First-principles data

Task: estimate the r2SCAN+SOC result for V_Y× (site 2 of 3) in CS5Y5 (P-1, no. 2) (33-atom cell, from the pure elements) (remark: doubtful: it includes the strain energy of another functional's geometry).
Answer: formation energy 3.89 eV

Task: estimate the OFR2 result for Y_Ti in Heusler AlCo2Ti (Fm-3m, no. 225) (1 in 8).
Answer: density of states within about 0.4 eV of the Fermi level 0.415 states/eV per atom, spin polarisation near the Fermi level 79.19 %, net spin moment of the cell 7 μB and largest spin moment on one atom 0.626 μB

Task: estimate the DFT-LDA result for Au2CuSr (R-3m, no. 166) (remark: doubtful: it includes the strain energy of another functional's geometry).
Answer: formation energy -0.43 eV per atom

Q: What does HISS give for the (100) surface plane of As2HfNi (P4/nmm, no. 129) (7.6 Å film)?
A: The density of states within about 0.2 eV of the Fermi level is 0.423 states/eV per atom.